{"formula": "Mo2Co3Pt2Ni", "sg": "I-4m2, tetragonal", "xc": "GGA-PBEsol", "density of electronic states g(E) within roughly 0.2 eV on either side of the Fermi level [states/eV per atom]": 0.935, "spin polarization near the Fermi level [%]": -14.62, "largest local spin magnetic moment μ_spin [μ_B]": 0.395}
{"formula": "CdAl2O4", "sg": "P21/m", "case": "-2% biaxial strain in the (001) plane", "xc": "r²SCAN", "calculated energy band gap [eV]": 3.00}